DFT results

| compound | symmetry | case | functional | remark | result |
|---|---|---|---|---|---|
| wurtzite ZnO | P63mc | Ga on Zn's site next to Na on Zn's site, charge 0, atom: Na with 4 O at 2.16 to 2.21 Å, part of the defect | HSE06 ΔSCF on r²SCAN geometries | such values missed their lab check, which had only other elements | core-level Na 1s binding-energy shift (relative to Na on Zn's site at charge -1) 0.54 eV |
| alpha-quartz SiO2 | - | sodium interstitial defect complexed with a germanium-for-silicon substitution (Na(i)–Ge(Si)), charge +1, atom: Na with 6 O at 2.18 to 2.50 Å and 2 Si at 2.79 to 2.82 Å, part of the defect | r²SCAN ΔSCF | such values missed their lab check, which had only other elements | core-level Na 1s binding-energy shift (relative to interstitial Na at charge +1) -0.09 eV; initial-state part of the Na 1s shift (relative to interstitial Na at charge +1) -0.06 eV; final-state (screening) part of the Na 1s shift (relative to interstitial Na at charge +1) -0.03 eV |